1. Li6NBr3 in P2_1/c: DFT (r2SCAN) shear modulus μ 13 GPa, Young's modulus (Y) 33 GPa
2. ScZnAl in P6_3/mmc: DFT (r2SCAN) shear modulus μ 68.6 GPa, Young's modulus (Y) 163 GPa
3. Y4AsS3 in I4/mmm: DFT (r2SCAN) shear modulus μ 54 GPa, Young's modulus (Y) 135 GPa
4. La2Pd3P4 in P-4m2: DFT (r2SCAN) shear modulus μ 57 GPa, Young's modulus (Y) 147 GPa
5. HfSbTe in Immm: r2SCAN+rVV10 shear modulus μ 57 GPa, Young's modulus (Y) 139 GPa
6. Sc2FeRu2Rh3B2 in Pbam: DFT (r2SCAN) shear modulus μ 106 GPa, Young's modulus (Y) 273 GPa
7. Fe5CoGa2 in Pbam: DFT-PBEsol shear modulus μ 71 GPa, Young's modulus (Y) 191 GPa
8. BaAg3Al2 in Cmcm: DFT (r2SCAN) shear modulus μ 27.2 GPa, Young's modulus (Y) 71 GPa
9. Li2(BF4)F in I4_1/amd: r2SCAN+rVV10 shear modulus μ 32 GPa, Young's modulus (Y) 80 GPa
10. Fe2CoGa in F-43m: DFT (r2SCAN) shear modulus μ 58 GPa, Young's modulus (Y) 156 GPa
11. Y2WO6 in I-42m: DFT (r2SCAN) shear modulus μ 40 GPa, Young's modulus (Y) 109 GPa
12. HfCuGeAs in P4/nmm: DFT (r2SCAN) shear modulus μ 75 GPa, Young's modulus (Y) 189 GPa
13. Cu2HgGeSeS3 in Cm: DFT (r2SCAN) shear modulus μ 28 GPa, Young's modulus (Y) 73.7 GPa
14. NaLaNb2O7 in I-4m2: DFT (r2SCAN) shear modulus μ 41 GPa, Young's modulus (Y) 107 GPa
15. Cd4BeTe5 in Imm2: r2SCAN+rVV10 shear modulus μ 17 GPa, Young's modulus (Y) 44 GPa
16. SrAlSi5O2N7 in P1: r2SCAN+rVV10 shear modulus μ 74 GPa, Young's modulus (Y) 191 GPa
17. MnAs2O6 in P-31m: r2SCAN+U shear modulus μ 76 GPa, Young's modulus (Y) 196 GPa
18. Zr3Ti2Ga3 in P6_3/mcm: DFT (r2SCAN) shear modulus μ 76 GPa, Young's modulus (Y) 188 GPa
19. olivine-type Mg2SiS4: DFT (r2SCAN) shear modulus μ 33 GPa, Young's modulus (Y) 85 GPa
20. Ca2As in I4/mmm: DFT (r2SCAN) shear modulus μ 35 GPa, Young's modulus (Y) 81 GPa
21. HfTi3 in P6/mmm: DFT (r2SCAN) shear modulus μ 63 GPa, Young's modulus (Y) 157 GPa
22. CaIn in Pm-3m: DFT (r2SCAN) shear modulus μ 20.5 GPa, Young's modulus (Y) 52 GPa
23. HfWN2 in Pnma: DFT (r2SCAN) shear modulus μ 175 GPa, Young's modulus (Y) 443 GPa
24. Sc4SiS2 in Cmcm: DFT (r2SCAN) shear modulus μ 52 GPa, Young's modulus (Y) 132 GPa